crystal, symmetry, case, method, average DOS within approximately ±0.4 eV of the Fermi level [states/eV per atom]
LaCuGa, "P31m, trigonal", "neutral H_i defect, 27-atom cell", r²SCAN, 0.501